Simulation summary

- clean Si(001)-(2×1) surface, reaction GeH4(g) → GeH3* + H* (dissociative adsorption; GeH3 goes to the Ge atom and H to the Si atom) at the two atoms of one dimer (bare Si and bare Ge), periodic surface cell, 2.36 nm²: r2SCAN+rVV10 Ge-Ge internuclear distance across the new bond in the optimized product structure 2.41 angstrom, H-Si internuclear distance across the new bond in the optimized product structure 1.49 angstrom
- bare Ge(100) in the p(2×2) buckled-dimer reconstruction, reaction GeH4 → GeH3* + H*, simulation cell cross-section 1.28 nm²: r2SCAN+rVV10 length of the new Ge-Ge bond in the product 2.42 Å, length of the H-Ge bond created by the reaction, measured in the product 1.55 angstrom